Relaxed structures from a DFT study of a Ga vacancy near the interface of pseudomorphic Al0.5Ga0.5N on GaN(0001)

They can include metastable forms and reference structures, such as a clean host or a free molecule. Learned potentials proposed many of the starting structures, and made any amorphous part.

A periodic cell (Al40Ga119N160, charge +3), relaxed in r2SCAN:
319
Lattice="12.7344 0 0 0 11.0283 0 0 0 25.6158" pbc="T T T"
N 3.189 1.845 0.69
N 6.376 1.848 0.749
N 9.562 1.844 0.687
N 0.014 1.85 0.738
N 1.601 4.602 0.688
N 4.788 4.604 0.746
N 7.967 4.601 0.7
N 11.161 4.604 0.734
N 0.011 7.358 0.689
N 3.19 7.362 0.731
N 6.375 7.363 0.683
N 9.567 7.362 0.729
N 1.602 10.122 0.734
N 4.78 10.117 0.686
N 7.971 10.117 0.729
N 11.153 10.117 0.686
Ga 1.606 0.93 1.348
Ga 4.77 0.92 1.325
Ga 7.981 0.925 1.33
Ga 11.153 0.923 1.327
Ga 0.022 3.689 1.349
Ga 3.182 3.679 1.324
Ga 6.382 3.688 1.343
Ga 9.568 3.679 1.318
Ga 1.596 6.435 1.335
Ga 7.966 6.449 1.315
Ga 11.162 6.445 1.34
Ga 4.788 6.455 1.329
Ga 0.006 9.194 1.329
Ga 3.194 9.201 1.34
Ga 6.371 9.199 1.323
Ga 9.569 9.203 1.336
N 1.614 0.935 3.32
N 4.773 0.923 3.308
N 7.984 0.924 3.303
N 11.161 0.929 3.298
N 0.032 3.689 3.322
N 3.193 3.682 3.302
N 9.584 3.682 3.296
N 1.606 6.43 3.31
N 11.164 6.443 3.307
N 4.79 6.46 3.295
N 7.977 6.456 3.289
N 0.015 9.197 3.299
N 3.194 9.201 3.303
N 6.378 9.204 3.293
N 9.571 9.204 3.302
N 6.387 3.69 3.357
Ga 0.015 1.848 3.924
Ga 6.38 1.807 3.864
Ga 9.577 1.844 3.914
Ga 3.194 1.857 3.941
Ga 4.756 4.636 3.87
Ga 8.019 4.63 3.861
Ga 11.177 4.609 3.92
Ga 0.021 7.363 3.925
Ga 3.19 7.367 3.923
Ga 6.382 7.37 3.914
Ga 9.578 7.369 3.91
Ga 1.604 10.119 3.921
Ga 4.784 10.106 3.921
Ga 7.975 10.109 3.912
Ga 11.164 10.12 3.918
Ga 1.619 4.603 3.951
N 6.38 1.831 5.898
N 9.57 1.849 5.889
N 0.017 1.852 5.896
N 3.208 1.876 5.939
N 4.796 4.635 5.885
N 8.01 4.619 5.889
N 11.182 4.604 5.897
N 0.025 7.358 5.895
N 3.196 7.361 5.879
N 6.393 7.368 5.872
N 9.577 7.364 5.883
N 1.607 10.128 5.89
N 4.788 10.114 5.891
N 7.974 10.122 5.885
N 11.162 10.123 5.886
N 1.662 4.588 5.954
Ga 6.393 3.698 6.075
Ga 1.6 0.93 6.511
Ga 4.775 0.908 6.498
Ga 7.991 0.922 6.49
Ga 11.166 0.926 6.51
Ga 0.042 3.682 6.521
Ga 9.599 3.678 6.488
Ga 1.618 6.447 6.522
Ga 11.168 6.447 6.508
Ga 7.978 6.473 6.482
Ga 0.017 9.2 6.507
Ga 3.187 9.191 6.51
Ga 6.384 9.198 6.508
Ga 9.573 9.205 6.492
Ga 3.273 3.705 6.567
Ga 4.797 6.48 6.563
N 4.782 6.526 8.444
N 1.588 0.939 8.481
N 4.755 0.894 8.47
N 7.971 0.946 8.465
N 11.146 0.938 8.476
N 0.062 3.682 8.493
N 9.578 3.676 8.461
N 1.602 6.433 8.487
N 11.154 6.441 8.479
N 7.973 6.472 8.452
N 3.155 9.201 8.476
N 6.393 9.212 8.475
N 9.57 9.214 8.463
N 12.733 9.199 8.471
N 3.375 3.729 8.712
Ga 9.571 1.842 9.126
Ga 12.732 1.845 9.129
Ga 11.214 4.613 9.114
Ga 3.218 7.33 9.077
Ga 6.328 7.338 9.077
Ga 0.015 7.368 9.113
Ga 9.593 7.404 9.108
Ga 4.759 10.032 9.101
Ga 1.578 10.105 9.111
Ga 7.983 10.078 9.109
Ga 11.159 10.127 9.112
Ga 6.349 1.506 9.21
Ga 3.17 1.737 9.173
Ga 1.602 4.647 9.181
Ga 8.264 4.793 9.188
N 4.588 4.017 9.357
N 4.603 4.204 10.636
N 7.928 4.599 11.028
N 6.366 7.352 11.048
N 3.139 1.774 11.09
N 6.352 1.792 11.069
N 9.536 1.838 11.066
N 12.706 1.836 11.08
N 1.522 4.606 11.103
N 11.102 4.594 11.063
N 3.142 7.344 11.058
N 9.53 7.347 11.061
N 12.716 7.35 11.066
N 1.556 10.094 11.068
N 4.762 10.094 11.059
N 7.955 10.107 11.063
N 11.129 10.109 11.063
Ga 6.36 3.64 11.611
Ga 1.53 0.881 11.735
Ga 7.983 0.898 11.736
Ga 11.126 0.906 11.73
Ga 3.023 3.6 11.719
Ga 9.545 3.654 11.737
Ga 12.675 3.666 11.734
Ga 1.551 6.441 11.745
Ga 11.128 6.435 11.713
Ga 7.944 6.458 11.736
Ga 4.751 6.688 11.748
Ga 3.143 9.21 11.711
Ga 6.369 9.216 11.721
Ga 9.55 9.187 11.717
Ga 12.704 9.178 11.727
Ga 4.73 0.88 11.755
N 6.353 3.704 13.549
N 3.131 3.654 13.644
N 4.787 6.443 13.623
N 1.597 0.931 13.666
N 4.725 0.893 13.684
N 7.97 0.938 13.658
N 11.088 0.899 13.681
N 0.001 3.69 13.666
N 9.489 3.657 13.671
N 1.538 6.416 13.688
N 7.91 6.412 13.668
N 11.153 6.448 13.653
N 3.198 9.204 13.651
N 6.32 9.167 13.67
N 9.563 9.206 13.655
N 12.682 9.169 13.681
Al 3.158 1.826 14.278
Ga 6.346 1.842 14.272
Al 9.534 1.835 14.282
Ga 12.709 1.834 14.303
Al 1.56 4.597 14.277
Ga 4.75 4.584 14.265
Al 7.928 4.593 14.251
Ga 11.118 4.6 14.299
Ga 3.145 7.357 14.301
Al 6.364 7.354 14.278
Ga 9.541 7.354 14.294
Al 12.708 7.354 14.283
Ga 1.569 10.103 14.3
Al 4.758 10.098 14.283
Ga 7.947 10.105 14.298
Al 11.125 10.108 14.281
N 7.897 4.571 16.134
N 3.135 1.821 16.155
N 9.501 1.82 16.16
N 0.012 1.853 16.242
N 6.38 1.865 16.213
N 1.544 4.573 16.156
N 4.789 4.612 16.203
N 11.151 4.612 16.238
N 6.315 7.331 16.151
N 12.684 7.332 16.164
N 3.201 7.367 16.233
N 9.561 7.367 16.234
N 1.608 10.123 16.24
N 4.728 10.089 16.16
N 7.971 10.127 16.236
N 11.093 10.089 16.163
Al 1.581 0.921 16.817
Ga 4.753 0.917 16.815
Al 7.947 0.925 16.81
Ga 11.117 0.912 16.825
Ga 3.159 3.671 16.818
Al 6.354 3.681 16.809
Ga 9.52 3.671 16.817
Al 12.722 3.678 16.816
Ga 1.565 6.426 16.822
Al 4.766 6.433 16.811
Ga 7.934 6.423 16.815
Al 11.13 6.436 16.819
Al 3.175 9.194 16.819
Ga 6.344 9.185 16.823
Al 9.541 9.193 16.817
Ga 12.709 9.185 16.825
N 1.619 0.942 18.7
N 7.98 0.943 18.694
N 0.025 3.699 18.699
N 6.39 3.699 18.692
N 4.801 6.451 18.693
N 11.166 6.455 18.701
N 3.21 9.211 18.7
N 9.575 9.212 18.701
N 4.735 0.903 18.762
N 11.099 0.903 18.771
N 3.144 3.66 18.763
N 9.504 3.661 18.764
N 1.551 6.416 18.767
N 7.915 6.413 18.762
N 6.325 9.171 18.768
N 12.693 9.174 18.771
Al 3.171 1.837 19.344
Ga 6.365 1.846 19.348
Al 9.535 1.838 19.345
Ga 12.733 1.845 19.348
Al 1.578 4.594 19.345
Al 7.943 4.594 19.346
Ga 11.139 4.601 19.347
Al 6.353 7.349 19.344
Ga 3.183 7.357 19.348
Ga 9.548 7.358 19.347
Al 12.72 7.352 19.346
Ga 1.591 10.116 19.349
Al 4.762 10.109 19.344
Ga 7.957 10.117 19.347
Al 11.128 10.108 19.347
Ga 4.774 4.601 19.35
N 3.146 1.822 21.233
N 9.511 1.822 21.233
N 1.555 4.578 21.233
N 7.919 4.578 21.233
N 6.328 7.334 21.232
N 12.696 7.335 21.233
N 4.737 10.095 21.232
N 11.104 10.093 21.234
N 0.028 1.86 21.302
N 6.394 1.862 21.303
N 4.804 4.617 21.304
N 11.17 4.616 21.303
N 3.213 7.373 21.303
N 9.577 7.373 21.303
N 1.62 10.131 21.303
N 7.986 10.133 21.302
Al 1.594 0.926 21.873
Ga 4.764 0.919 21.873
Al 7.96 0.927 21.874
Ga 11.132 0.918 21.871
Al 0.002 3.682 21.872
Ga 3.172 3.675 21.874
Al 6.369 3.683 21.877
Ga 9.539 3.676 21.873
Ga 1.58 6.432 21.871
Al 4.777 6.439 21.875
Ga 7.947 6.431 21.873
Al 11.145 6.44 21.872
Al 3.185 9.198 21.872
Ga 6.355 9.19 21.869
Al 9.553 9.197 21.872
Ga 12.723 9.189 21.872
N 1.631 0.947 23.768
N 4.745 0.907 23.835
N 7.996 0.948 23.772
N 11.113 0.906 23.832
N 0.04 3.703 23.768
N 3.154 3.663 23.835
N 6.406 3.703 23.775
N 9.52 3.664 23.835
N 1.561 6.419 23.83
N 7.929 6.418 23.834
N 4.813 6.458 23.771
N 11.183 6.46 23.768
N 3.222 9.217 23.768
N 6.335 9.177 23.829
N 9.59 9.218 23.767
N 12.704 9.176 23.832
Ga 0.01 1.848 24.392
Al 3.183 1.842 24.399
Ga 6.375 1.847 24.395
Al 9.554 1.842 24.397
Al 1.593 4.601 24.399
Ga 4.784 4.604 24.394
Al 7.961 4.599 24.402
Ga 11.155 4.605 24.389
Al 0.003 7.357 24.4
Ga 3.189 7.362 24.388
Al 6.368 7.358 24.395
Ga 9.563 7.362 24.386
Ga 1.6 10.12 24.391
Al 4.776 10.113 24.397
Ga 7.968 10.117 24.385
Al 11.146 10.114 24.397

A periodic cell (Al40Ga119N160, charge +3), relaxed in r2SCAN:
319
Lattice="12.7344 0 0 0 11.0283 0 0 0 25.6158" pbc="T T T"
N 3.174 1.831 0.703
N 6.362 1.835 0.734
N 9.536 1.836 0.692
N 12.724 1.833 0.732
N 1.58 4.591 0.702
N 4.767 4.592 0.749
N 7.948 4.595 0.689
N 11.129 4.594 0.734
N 6.361 7.349 0.69
N 12.722 7.348 0.689
N 3.178 7.352 0.733
N 9.541 7.351 0.738
N 1.587 10.101 0.734
N 4.768 10.101 0.695
N 7.95 10.109 0.739
N 11.13 10.105 0.687
Ga 1.579 0.91 1.329
Ga 4.772 0.907 1.324
Ga 7.954 0.918 1.348
Ga 11.122 0.911 1.325
Ga 3.167 3.668 1.323
Ga 6.372 3.672 1.331
Ga 9.531 3.671 1.332
Ga 12.717 3.672 1.328
Ga 1.578 6.438 1.32
Ga 4.775 6.442 1.331
Ga 7.945 6.427 1.338
Ga 11.135 6.434 1.339
Ga 3.181 9.188 1.344
Ga 6.358 9.181 1.336
Ga 9.545 9.191 1.343
Ga 12.716 9.185 1.325
N 1.569 0.899 3.304
N 4.776 0.904 3.309
N 7.939 0.919 3.322
N 11.12 0.914 3.298
N 3.162 3.665 3.345
N 6.364 3.669 3.305
N 9.523 3.672 3.311
N 12.703 3.667 3.304
N 1.582 6.441 3.305
N 4.77 6.438 3.305
N 7.941 6.424 3.319
N 11.129 6.429 3.309
N 3.178 9.176 3.32
N 6.358 9.175 3.315
N 9.536 9.19 3.31
N 12.716 9.185 3.299
Ga 3.168 1.785 3.863
Ga 6.358 1.843 3.937
Ga 9.534 1.834 3.929
Ga 12.708 1.824 3.91
Ga 1.535 4.609 3.861
Ga 4.791 4.606 3.853
Ga 7.942 4.591 3.944
Ga 11.109 4.593 3.918
Ga 3.184 7.341 3.933
Ga 6.358 7.345 3.945
Ga 9.537 7.353 3.921
Ga 12.713 7.354 3.918
Ga 1.577 10.085 3.918
Ga 4.772 10.091 3.928
Ga 7.946 10.107 3.929
Ga 11.126 10.107 3.921
N 3.161 1.799 5.894
N 9.526 1.836 5.898
N 12.716 1.824 5.887
N 6.337 1.873 5.936
N 1.543 4.594 5.891
N 4.748 4.583 5.869
N 7.905 4.588 5.935
N 11.108 4.59 5.894
N 3.202 7.312 5.933
N 6.335 7.321 5.936
N 12.725 7.343 5.89
N 9.538 7.356 5.891
N 1.591 10.082 5.896
N 4.766 10.097 5.901
N 7.935 10.114 5.904
N 11.13 10.107 5.889
Ga 3.146 3.656 6.075
Ga 1.553 0.887 6.492
Ga 4.774 0.899 6.501
Ga 7.934 0.927 6.527
Ga 11.114 0.912 6.513
Ga 9.512 3.669 6.518
Ga 12.684 3.654 6.491
Ga 1.577 6.44 6.496
Ga 7.962 6.438 6.528
Ga 11.124 6.432 6.511
Ga 3.185 9.164 6.521
Ga 6.359 9.173 6.52
Ga 9.536 9.196 6.517
Ga 12.714 9.184 6.501
Ga 6.302 3.707 6.566
Ga 4.775 6.366 6.564
N 1.566 0.888 8.463
N 4.772 0.907 8.466
N 11.118 0.932 8.475
N 7.886 0.981 8.493
N 9.481 3.681 8.481
N 12.701 3.651 8.462
N 1.604 6.425 8.46
N 11.148 6.433 8.478
N 8.003 6.459 8.48
N 3.216 9.101 8.492
N 6.363 9.145 8.482
N 9.537 9.224 8.48
N 12.722 9.192 8.465
N 6.144 3.913 8.641
N 4.878 6.13 8.639
Ga 9.521 1.845 9.125
Ga 12.701 1.814 9.133
Ga 11.061 4.603 9.121
Ga 9.569 7.39 9.125
Ga 12.705 7.385 9.119
Ga 1.588 10.021 9.122
Ga 4.801 10.042 9.129
Ga 7.939 10.133 9.122
Ga 11.129 10.128 9.118
Ga 3.169 1.489 9.211
Ga 6.296 1.903 9.157
Ga 1.281 4.75 9.206
N 4.896 4.665 9.166
Ga 7.943 4.666 9.156
Ga 3.219 7.246 9.155
Ga 6.433 7.316 9.155
N 4.872 4.653 10.755
N 3.198 1.847 11.044
N 1.609 4.604 11.041
N 0.005 1.838 11.069
N 6.367 1.86 11.078
N 9.562 1.853 11.068
N 8.006 4.628 11.081
N 11.164 4.601 11.064
N 3.205 7.347 11.075
N 0.026 7.359 11.059
N 6.417 7.383 11.08
N 9.578 7.371 11.073
N 1.609 10.112 11.063
N 4.79 10.123 11.064
N 7.968 10.131 11.069
N 11.16 10.12 11.063
Ga 3.24 3.709 11.599
Ga 1.574 0.916 11.731
Ga 4.809 0.918 11.746
Ga 7.977 0.934 11.716
Ga 11.138 0.92 11.729
Ga 6.421 3.704 11.66
Ga 9.575 3.681 11.736
Ga 12.73 3.661 11.731
Ga 11.16 6.446 11.718
Ga 1.608 6.465 11.744
Ga 4.828 6.468 11.66
Ga 8 6.46 11.747
Ga 0.004 9.199 11.729
Ga 3.202 9.199 11.717
Ga 6.392 9.214 11.736
Ga 9.565 9.209 11.716
N 1.639 0.948 13.649
N 3.192 3.682 13.569
N 6.402 3.719 13.6
N 4.828 6.444 13.599
N 3.23 9.213 13.649
N 4.756 0.911 13.673
N 11.124 0.911 13.678
N 7.999 0.952 13.652
N 0.051 3.702 13.65
N 9.537 3.668 13.68
N 1.576 6.423 13.672
N 7.95 6.43 13.685
N 11.192 6.461 13.653
N 6.347 9.184 13.68
N 9.594 9.223 13.655
N 12.718 9.181 13.676
Al 3.2 1.859 14.247
Al 1.618 4.601 14.248
Ga 0.01 1.844 14.294
Al 9.563 1.848 14.278
Ga 6.383 1.86 14.276
Ga 4.795 4.607 14.27
Al 7.973 4.609 14.263
Ga 11.158 4.609 14.294
Al 0.012 7.362 14.279
Ga 3.21 7.356 14.275
Al 6.384 7.36 14.263
Ga 9.572 7.369 14.295
Ga 1.608 10.114 14.292
Al 4.788 10.116 14.279
Ga 7.973 10.123 14.293
Al 11.154 10.119 14.278
N 3.16 1.838 16.133
N 1.579 4.577 16.134
N 7.931 4.58 16.148
N 6.338 7.338 16.147
N 9.527 1.825 16.16
N 0.04 1.862 16.232
N 6.404 1.869 16.22
N 4.814 4.619 16.212
N 11.185 4.619 16.234
N 12.715 7.339 16.159
N 3.229 7.374 16.219
N 9.591 7.377 16.237
N 1.633 10.135 16.232
N 4.75 10.101 16.158
N 7.997 10.135 16.235
N 11.12 10.097 16.161
Al 1.609 0.932 16.805
Ga 4.774 0.927 16.808
Al 7.971 0.931 16.809
Ga 11.142 0.92 16.82
Al 0.019 3.686 16.806
Ga 3.187 3.68 16.814
Al 6.38 3.688 16.807
Ga 9.55 3.678 16.814
Ga 1.597 6.431 16.808
Al 4.79 6.442 16.807
Ga 7.957 6.434 16.811
Al 11.158 6.443 16.814
Ga 0.002 9.193 16.819
Al 3.199 9.199 16.808
Ga 6.367 9.191 16.814
Al 9.564 9.201 16.814
N 1.635 0.946 18.692
N 7.996 0.946 18.696
N 0.044 3.702 18.693
N 6.405 3.702 18.693
N 4.815 6.456 18.693
N 11.184 6.458 18.699
N 3.223 9.212 18.695
N 9.59 9.216 18.7
N 4.747 0.907 18.76
N 11.117 0.906 18.769
N 3.158 3.663 18.762
N 9.523 3.664 18.765
N 1.567 6.417 18.76
N 7.931 6.419 18.762
N 6.339 9.175 18.765
N 12.709 9.177 18.768
Ga 0.015 1.848 19.342
Al 3.184 1.84 19.342
Ga 6.378 1.848 19.343
Al 9.549 1.841 19.34
Al 1.593 4.597 19.342
Ga 4.788 4.604 19.345
Al 7.958 4.598 19.34
Ga 11.156 4.604 19.342
Al 0.002 7.353 19.341
Ga 3.197 7.36 19.343
Al 6.367 7.353 19.341
Ga 9.562 7.361 19.342
Ga 1.606 10.119 19.342
Al 4.775 10.111 19.338
Ga 7.97 10.119 19.342
Al 11.143 10.111 19.343
N 3.149 1.821 21.234
N 9.515 1.82 21.231
N 1.558 4.576 21.233
N 7.923 4.577 21.232
N 6.331 7.333 21.232
N 12.701 7.333 21.232
N 4.741 10.092 21.23
N 11.108 10.091 21.234
N 0.033 1.859 21.303
N 6.397 1.859 21.303
N 4.806 4.615 21.304
N 11.175 4.614 21.302
N 3.216 7.372 21.302
N 9.582 7.372 21.301
N 1.624 10.131 21.302
N 7.99 10.13 21.301
Al 1.597 0.924 21.872
Ga 4.766 0.915 21.87
Al 7.963 0.923 21.869
Ga 11.133 0.916 21.867
Al 0.004 3.681 21.871
Ga 3.175 3.673 21.872
Al 6.371 3.681 21.872
Ga 9.541 3.673 21.867
Ga 1.583 6.429 21.87
Al 4.78 6.437 21.872
Ga 7.95 6.43 21.868
Al 11.146 6.438 21.869
Al 3.189 9.195 21.868
Ga 6.358 9.188 21.868
Al 9.554 9.194 21.87
Ga 12.726 9.187 21.867
N 1.624 0.939 23.773
N 4.737 0.898 23.837
N 7.99 0.939 23.768
N 11.102 0.899 23.831
N 0.031 3.697 23.772
N 3.145 3.655 23.84
N 6.397 3.697 23.773
N 9.511 3.656 23.831
N 1.554 6.412 23.835
N 7.921 6.413 23.831
N 4.808 6.452 23.773
N 11.173 6.454 23.768
N 3.217 9.21 23.768
N 6.329 9.17 23.832
N 9.581 9.21 23.769
N 12.696 9.17 23.831
Al 3.177 1.834 24.401
Ga 6.369 1.839 24.386
Al 9.541 1.837 24.398
Ga 12.732 1.839 24.384
Al 1.583 4.593 24.401
Ga 4.776 4.597 24.391
Al 7.953 4.595 24.396
Ga 11.138 4.598 24.385
Ga 3.184 7.355 24.384
Al 6.363 7.351 24.397
Ga 9.549 7.355 24.389
Al 12.725 7.35 24.395
Ga 1.592 10.108 24.385
Al 4.77 10.105 24.399
Ga 7.959 10.112 24.39
Al 11.134 10.107 24.395

A periodic cell (Al40Ga119N160, charge +4, net moment 1 μB), relaxed in r2SCAN:
319
Lattice="12.7344 0 0 0 11.0283 0 0 0 25.6158" pbc="T T T"
N 0.014 1.849 0.738
N 3.188 1.844 0.691
N 9.562 1.843 0.687
N 1.6 4.601 0.689
N 7.968 4.599 0.702
N 11.161 4.603 0.735
N 0.011 7.357 0.69
N 3.189 7.361 0.735
N 6.375 7.362 0.686
N 9.568 7.361 0.73
N 1.601 10.12 0.735
N 4.78 10.115 0.688
N 7.972 10.116 0.729
N 11.153 10.115 0.686
N 6.377 1.846 0.752
N 4.788 4.602 0.752
Ga 1.604 0.929 1.341
Ga 4.769 0.919 1.317
Ga 7.983 0.924 1.323
Ga 11.153 0.921 1.321
Ga 0.02 3.686 1.343
Ga 3.18 3.677 1.316
Ga 6.384 3.686 1.336
Ga 9.57 3.676 1.312
Ga 1.594 6.434 1.327
Ga 7.969 6.448 1.306
Ga 11.162 6.443 1.335
Ga 4.788 6.454 1.322
Ga 0.005 9.193 1.323
Ga 3.193 9.202 1.332
Ga 6.372 9.2 1.315
Ga 9.57 9.201 1.33
N 1.612 0.933 3.318
N 4.772 0.92 3.305
N 7.986 0.922 3.301
N 11.16 0.926 3.296
N 0.031 3.687 3.32
N 3.191 3.679 3.303
N 9.585 3.679 3.294
N 1.603 6.428 3.309
N 11.164 6.441 3.306
N 4.789 6.459 3.301
N 7.979 6.455 3.287
N 0.014 9.195 3.298
N 3.193 9.202 3.303
N 6.379 9.205 3.292
N 9.572 9.202 3.301
N 6.388 3.687 3.366
Ga 4.755 4.63 3.847
Ga 0.013 1.846 3.916
Ga 6.381 1.799 3.853
Ga 9.578 1.841 3.907
Ga 3.192 1.851 3.929
Ga 1.614 4.6 3.94
Ga 8.024 4.629 3.85
Ga 11.176 4.607 3.912
Ga 0.018 7.362 3.917
Ga 3.183 7.369 3.901
Ga 6.389 7.372 3.893
Ga 9.58 7.369 3.902
Ga 1.6 10.118 3.911
Ga 4.783 10.106 3.909
Ga 7.979 10.108 3.902
Ga 11.164 10.119 3.911
N 0.016 1.849 5.892
N 6.379 1.825 5.894
N 9.569 1.846 5.886
N 3.207 1.87 5.934
N 4.797 4.628 5.893
N 8.012 4.618 5.886
N 11.182 4.601 5.894
N 0.024 7.355 5.893
N 3.191 7.362 5.876
N 6.396 7.369 5.868
N 9.577 7.362 5.88
N 1.605 10.124 5.888
N 4.787 10.112 5.889
N 7.975 10.12 5.882
N 11.162 10.12 5.883
Ga 6.402 3.688 6.049
N 1.658 4.586 5.95
Ga 1.596 0.928 6.5
Ga 4.776 0.908 6.49
Ga 7.993 0.92 6.482
Ga 11.165 0.922 6.504
Ga 0.037 3.677 6.513
Ga 3.261 3.694 6.544
Ga 9.601 3.674 6.481
Ga 1.609 6.441 6.512
Ga 11.167 6.442 6.5
Ga 4.797 6.472 6.455
Ga 7.984 6.467 6.471
Ga 0.013 9.197 6.5
Ga 3.184 9.197 6.492
Ga 6.386 9.205 6.49
Ga 9.575 9.202 6.486
N 7.971 6.46 8.449
N 4.778 6.682 8.387
N 1.588 0.932 8.474
N 4.756 0.893 8.466
N 7.97 0.938 8.461
N 11.146 0.932 8.472
N 0.06 3.674 8.487
N 9.58 3.669 8.457
N 1.595 6.423 8.485
N 11.151 6.432 8.474
N -0.001 9.193 8.468
N 3.163 9.195 8.469
N 6.384 9.207 8.468
N 9.568 9.207 8.459
N 3.376 3.74 8.697
Ga 9.573 1.836 9.125
Ga 12.728 1.839 9.128
Ga 11.213 4.605 9.114
Ga -0.001 7.365 9.114
Ga 3.135 7.367 9.115
Ga 6.405 7.377 9.11
Ga 9.602 7.4 9.11
Ga 4.758 10.042 9.108
Ga 1.567 10.106 9.112
Ga 7.993 10.082 9.109
Ga 11.158 10.125 9.111
Ga 6.354 1.498 9.211
Ga 3.165 1.723 9.171
Ga 1.583 4.637 9.186
Ga 8.276 4.782 9.193
N 4.572 4.008 9.343
N 4.6 4.206 10.61
N 7.931 4.601 11.029
N 3.143 1.779 11.082
N 6.351 1.797 11.065
N 9.537 1.838 11.063
N 12.707 1.835 11.076
N 1.522 4.606 11.103
N 11.103 4.593 11.061
N 3.142 7.344 11.063
N 9.529 7.347 11.059
N 12.716 7.35 11.063
N 6.367 7.352 11.05
N 1.558 10.095 11.063
N 4.762 10.095 11.059
N 7.954 10.108 11.058
N 11.129 10.108 11.06
Ga 6.375 3.638 11.622
Ga 1.528 0.885 11.738
Ga 7.987 0.899 11.739
Ga 11.126 0.905 11.733
Ga 3.019 3.6 11.725
Ga 9.551 3.651 11.743
Ga 12.672 3.663 11.74
Ga 11.127 6.433 11.719
Ga 7.953 6.455 11.749
Ga 3.141 9.223 11.724
Ga 6.373 9.228 11.733
Ga 9.552 9.188 11.72
Ga 12.702 9.179 11.732
Ga 4.732 0.885 11.761
Ga 1.542 6.437 11.758
Ga 4.753 6.716 11.78
N 3.133 3.656 13.642
N 6.353 3.707 13.55
N 4.788 6.449 13.635
N 1.599 0.932 13.663
N 4.725 0.894 13.683
N 7.97 0.939 13.657
N 11.089 0.9 13.679
N 0.002 3.691 13.666
N 9.489 3.658 13.671
N 1.539 6.417 13.692
N 7.91 6.414 13.672
N 11.154 6.449 13.653
N 3.198 9.205 13.653
N 6.32 9.168 13.672
N 9.563 9.207 13.654
N 12.684 9.17 13.68
Al 3.158 1.827 14.284
Ga 6.347 1.842 14.28
Al 9.536 1.836 14.288
Ga 12.709 1.835 14.309
Al 1.559 4.596 14.285
Ga 4.75 4.584 14.274
Al 7.93 4.594 14.26
Ga 11.12 4.601 14.306
Ga 3.14 7.36 14.316
Al 6.368 7.357 14.293
Ga 9.544 7.356 14.302
Al 12.707 7.356 14.29
Ga 1.567 10.106 14.308
Al 4.758 10.1 14.292
Ga 7.95 10.107 14.306
Al 11.125 10.109 14.286
N 7.898 4.572 16.137
N 3.135 1.823 16.157
N 9.502 1.82 16.162
N 0.013 1.854 16.243
N 6.38 1.866 16.215
N 1.545 4.574 16.159
N 4.79 4.613 16.206
N 11.151 4.612 16.24
N 6.317 7.332 16.158
N 12.684 7.332 16.167
N 3.201 7.368 16.239
N 9.562 7.368 16.237
N 1.608 10.125 16.242
N 4.729 10.09 16.164
N 7.972 10.128 16.238
N 11.094 10.09 16.164
Al 1.581 0.922 16.823
Ga 4.753 0.918 16.823
Al 7.949 0.927 16.816
Ga 11.118 0.913 16.831
Ga 3.159 3.672 16.826
Al 6.355 3.682 16.816
Ga 9.521 3.671 16.823
Al 12.722 3.678 16.822
Ga 1.564 6.426 16.831
Al 4.767 6.435 16.82
Ga 7.936 6.423 16.824
Al 11.131 6.436 16.825
Al 3.175 9.196 16.827
Ga 6.345 9.187 16.832
Al 9.542 9.194 16.824
Ga 12.709 9.186 16.831
N 1.619 0.942 18.703
N 7.98 0.944 18.698
N 0.025 3.7 18.703
N 6.39 3.7 18.695
N 4.801 6.452 18.699
N 11.167 6.456 18.705
N 3.21 9.211 18.706
N 9.575 9.212 18.704
N 4.736 0.904 18.766
N 11.099 0.903 18.774
N 3.145 3.661 18.767
N 9.505 3.661 18.768
N 1.551 6.416 18.772
N 7.916 6.414 18.767
N 6.326 9.172 18.773
N 12.693 9.174 18.774
Al 3.171 1.838 19.35
Al 9.535 1.838 19.349
Ga -0.001 1.845 19.352
Ga 6.366 1.847 19.353
Al 1.578 4.594 19.35
Ga 4.775 4.601 19.356
Al 7.943 4.594 19.351
Ga 11.14 4.601 19.352
Al 6.354 7.349 19.35
Ga 3.184 7.358 19.354
Ga 9.549 7.359 19.353
Al 12.72 7.352 19.351
Ga 1.591 10.117 19.354
Al 4.762 10.11 19.351
Ga 7.958 10.118 19.352
Al 11.129 10.109 19.351
N 3.147 1.822 21.237
N 9.511 1.822 21.237
N 1.555 4.577 21.237
N 7.919 4.578 21.238
N 6.329 7.334 21.237
N 12.697 7.335 21.237
N 4.737 10.095 21.237
N 11.105 10.093 21.237
N 0.029 1.86 21.306
N 6.395 1.862 21.307
N 4.804 4.616 21.309
N 11.17 4.616 21.306
N 3.213 7.373 21.307
N 9.577 7.373 21.307
N 1.62 10.131 21.307
N 7.987 10.133 21.306
Al 1.594 0.926 21.875
Ga 4.764 0.919 21.875
Al 7.961 0.927 21.876
Ga 11.132 0.918 21.872
Al 0.003 3.682 21.874
Ga 3.172 3.675 21.876
Al 6.369 3.683 21.88
Ga 9.539 3.675 21.875
Ga 1.58 6.431 21.873
Al 4.777 6.439 21.878
Ga 7.948 6.431 21.875
Al 11.145 6.439 21.874
Al 3.185 9.197 21.875
Ga 6.356 9.19 21.871
Al 9.553 9.197 21.873
Ga 12.723 9.189 21.874
N 1.631 0.946 23.771
N 4.745 0.906 23.838
N 7.996 0.947 23.775
N 11.114 0.905 23.834
N 0.041 3.702 23.77
N 3.155 3.662 23.839
N 6.406 3.702 23.78
N 9.521 3.663 23.838
N 1.561 6.418 23.834
N 7.929 6.417 23.838
N 4.813 6.457 23.776
N 11.184 6.459 23.77
N 3.222 9.217 23.771
N 6.336 9.176 23.832
N 9.591 9.217 23.769
N 12.704 9.176 23.834
Ga 0.01 1.847 24.389
Al 3.183 1.841 24.397
Ga 6.375 1.846 24.392
Al 9.555 1.842 24.395
Al 1.592 4.6 24.397
Ga 4.784 4.603 24.392
Al 7.962 4.599 24.401
Ga 11.155 4.604 24.386
Al 0.003 7.357 24.398
Ga 3.188 7.361 24.386
Al 6.369 7.358 24.393
Ga 9.563 7.362 24.383
Ga 1.599 10.119 24.388
Al 4.776 10.113 24.395
Ga 7.968 10.116 24.383
Al 11.146 10.114 24.395
